First-principles data

Compound  Space group  System  Method  Remark  Result
Cu2ZnSnSe3Te  Cm  (001) plane strained biaxially by +1.2%  HSE06  -  E_strain 1.539 meV per atom; average in-plane normal stress (+ tensile, − compressive) 0.820 GPa
Pb4SeTe3  P4/mmm  +3% biaxial strain in the (110) plane, other dimensions held  r2SCAN+rVV10  -  E_strain 21.83 meV per atom; average in-plane normal stress (+ tensile, − compressive) 3.286 GPa
BaPdO3  P6_3mc  uniaxial strain ∥ [11-20]: +2.4%  r2SCAN  -  E_strain 2.727 meV per atom; σ_uniaxial (tensile > 0) 2.356 GPa
chalcopyrite CuGaSe2  I-42d  +0.8% uniaxial strain along [100]  CHGNet 0.3.0+D3(BJ) (machine-learned potential)  -  E_strain -0.074 meV per atom; σ_uniaxial (tensile > 0) 0.020 GPa
LaH2I  R-3m  +1.5% shear, axes [11-20] and [1-100]  rVV10  -  E_strain 0.517 meV per atom; tangential stress 0.526 GPa
bismuth metasilicate  Cmc2_1  +2.4% shear, axes [001] and [010]  r2SCAN  -  E_strain 1.221 meV per atom; tangential stress 1.185 GPa
Pt3Au2  R-3m  +4.5% shear, axes [11-20] and [0001]  MACE-MPA-0 (machine-learned potential)  -  E_strain 2.996 meV per atom; tangential stress 1.295 GPa
strontium metatantalate  C2/m  +1.2% shear, axes [100] and [010]  r2SCAN-L  -  E_strain 0.315 meV per atom; tangential stress 0.554 GPa
ScAl2CNO  R-3m  +3% uniaxial strain along [11-20]  r2SCAN+rVV10  -  E_strain 10.09 meV per atom; σ_uniaxial (tensile > 0) 9.587 GPa
Pd2Tl3  P-3m1  -2.4% biaxial strain in the (10-10) plane, other dimensions held  PET-OMat-S (machine-learned potential)  -  E_strain 12.22 meV per atom; average in-plane normal stress (+ tensile, − compressive) -3.841 GPa
rutile tin dioxide  P4_2/mnm  uniaxial strain ∥ [100]: -1.2%  optB88-vdW  -  E_strain 0.621 meV per atom; σ_uniaxial (tensile > 0) -1.284 GPa
ordered K0.5Na0.5Mg0.25Zn0.75P  Fmm2  uniaxial strain ∥ [100]: +3%  GAM  -  E_strain 3.722 meV per atom; σ_uniaxial (tensile > 0) 1.754 GPa
CsNa2BiBr6  R3  (0001) plane strained biaxially by -2.4%  PET-OMat-S (machine-learned potential)  -  E_strain 3.065 meV per atom; average in-plane normal stress (+ tensile, − compressive) -0.566 GPa
MgAlIn2  I-4m2  -3% biaxial strain in the (001) plane  LDA  doubtful  E_strain 5.399 meV per atom
ordered YSc0.5In0.5N2  P4mm  (001) plane strained biaxially by +1%  r2SCAN  -  E_strain 2.487 meV per atom; average in-plane normal stress (+ tensile, − compressive) 3.139 GPa
ZnAlBO4  I-4  (001) plane strained biaxially by -0.8%  LDA  -  E_strain 0.719 meV per atom; average in-plane normal stress (+ tensile, − compressive) -1.462 GPa
ordered Sn0.25Si0.75  Cm  (001) plane strained biaxially by +1.5%  PBEsol  -  E_strain 4.711 meV per atom; average in-plane normal stress (+ tensile, − compressive) 2.133 GPa
wurtzite magnesium telluride  P6_3mc  +1.5% shear, axes [11-20] and [1-100]  r2SCAN  -  E_strain 0.307 meV per atom; tangential stress 0.193 GPa
2H delafossite copper aluminum oxide  -  (11-20) plane strained biaxially by -1%  PET-OMat-S (machine-learned potential)  -  E_strain 2.854 meV per atom; average in-plane normal stress (+ tensile, − compressive) -4.576 GPa
Ca2AuO2Br  R-3m  -3% biaxial strain in the (0001) plane  SevenNet-0 (machine-learned potential)  -  E_strain 13.16 meV per atom; average in-plane normal stress (+ tensile, − compressive) -3.507 GPa
Sn3Pt2S8Se2  P3m1  ε = -1.5% along [11-20], all other strain components zero  r2SCAN+D3(BJ)  -  E_strain 2.428 meV per atom; σ_uniaxial (tensile > 0) -2.416 GPa
Y2CS  R3m  (11-20) plane strained biaxially by -2.25%  PET-OMAD-S (machine-learned potential)  -  E_strain 13.43 meV per atom; average in-plane normal stress (+ tensile, − compressive) -5.248 GPa
In2BP3  I-4m2  -3.6% biaxial strain in the (001) plane  PBEsol  -  E_strain 22.72 meV per atom; average in-plane normal stress (+ tensile, − compressive) -5.236 GPa
Sb2S2Te  R-3m  +0.75% biaxial strain in the (0001) plane  PBEsol+D3  -  E_strain 0.777 meV per atom; average in-plane normal stress (+ tensile, − compressive) 0.639 GPa